Simulation summary

At the HSE06 hybrid DFT level, Y3Pd2Mg [P4/mmm] shows a density of states within about 0.2 eV of the Fermi level of 0.662 states/eV per atom.